LAK on r2SCAN geometries predicts that a Zn atom (bonded to 5 O; 2.63 Å from the defect) at interstitial H (charge -1; as a hydroxyl; nearest metals Ga at 2.4 Å, Ga at 2.6 Å, Zn at 2.6 Å, In at 2.7 Å and In at 2.8 Å) in amorphous InGaZnO_x (In/Ga/Zn molar ratio 5/1/3) (remark: such values missed their lab check; a learned potential made the glass; it may ionize in a larger cell; metals trap two of the electrons, and in HSE06 such forms are almost never as stable as charge +1; includes a lasting rearrangement of the glass) has a C_Q (e²qQ/h) of ⁶⁷Zn of -11.8 MHz.
DFT (r2SCAN) predicts that a Zn atom (bonded to 4 O; 3.40 Å from the defect) at an O vacancy holding one H (charge +1; as H on metal; the missing O was bonded to 2 In and 1 Zn; nearest metals Zn at 2.1 Å, In at 2.1 Å, In at 2.1 Å, Ga at 3.0 Å and Zn at 3.5 Å) in a-InGaZnO<sub>4</sub> (cooling rate 3 K/ps) (remark: such values missed their lab check; a learned potential made the glass) has a C_Q (e²qQ/h) of ⁶⁷Zn of -26.0 MHz and an electric-field-gradient (EFG) asymmetry η of 0.77.
DFT (r2SCAN) predicts that a Zn atom (bonded to 4 O at 1.93 to 2.13 Å) in amorphous InGaZnO_x (In/Ga/Zn molar ratio 1/1/4) (quenched structure 1, no defects) (remark: such values missed their lab check; a learned potential made the glass) has a C_Q (e²qQ/h) of ⁶⁷Zn of -20.8 MHz and an electric-field-gradient (EFG) asymmetry η of 0.76.
DFT (r2SCAN) gives a Zn atom (bonded to 3 O; to 4 O without the defect; 3.43 Å from the defect) at interstitial H (charge -1; as a hydroxyl; nearest metals Zn at 2.4 Å, Ga at 2.5 Å, Zn at 2.6 Å, In at 2.8 Å and In at 3.0 Å) in amorphous InGaZnO_x (In/Ga/Zn molar ratio 5/1/6) (remark: such values missed their lab check; a learned potential made the glass; it may ionize in a larger cell; metals trap two of the electrons, and in HSE06 such forms are almost never as stable as charge +1) a C_Q (e²qQ/h) of ⁶⁷Zn of 18.0 MHz and an electric-field-gradient (EFG) asymmetry η of 0.15.
DFT (r2SCAN) gives a Zn atom (bonded to 5 O; 2.81 Å from the defect) at interstitial H (charge +1; as a hydroxyl; nearest metals Zn at 2.5 Å, Zn at 2.7 Å, Zn at 2.8 Å, In at 2.9 Å and Ga at 3.6 Å) in amorphous InGaZnO_x (In/Ga/Zn molar ratio 4/2/3) (remark: such values missed their lab check; a learned potential made the glass) a C_Q (e²qQ/h) of ⁶⁷Zn of -22.7 MHz and an electric-field-gradient (EFG) asymmetry η of 0.53.
LAK on r2SCAN geometries gives a Zn atom (bonded to 4 O; 2.64 Å from the defect) at interstitial H (charge +1; as a hydroxyl; nearest metals Ga at 2.2 Å, Zn at 2.4 Å, Zn at 2.5 Å, Zn at 2.6 Å and Ga at 2.7 Å) in amorphous Ga-Zn mixed oxide with a molar Ga-to-Zn ratio of 1:1 (remark: such values missed their lab check; a learned potential made the glass) a C_Q (e²qQ/h) of ⁶⁷Zn of -32.1 MHz.
HSE06 on r2SCAN geometries gives a Zn atom (bonded to 4 O; 2.63 Å from the defect) at interstitial H (charge -1; as H on metal; nearest metals Ga at 1.6 Å, Ga at 2.3 Å, Zn at 2.6 Å, Zn at 3.1 Å and Zn at 3.3 Å) in amorphous InGaZnO_x (In/Ga/Zn molar ratio 1/3/6) (remark: such values missed their lab check; a learned potential made the glass; usually not the lowest form at this charge) a C_Q (e²qQ/h) of ⁶⁷Zn of -18.2 MHz.
LAK on r2SCAN geometries gives a Zn atom (bonded to 4 O; 3.56 Å from the defect) at interstitial H (charge +1; as a hydroxyl; nearest metals Ga at 2.4 Å, In at 2.6 Å, In at 2.7 Å, In at 3.0 Å and Ga at 3.3 Å) in amorphous InGaZnO_x (In/Ga/Zn molar ratio 2/2/1) (remark: such values missed their lab check; a learned potential made the glass; includes a lasting rearrangement of the glass; the sign means little, as η is near 1) a C_Q (e²qQ/h) of ⁶⁷Zn of -18.7 MHz.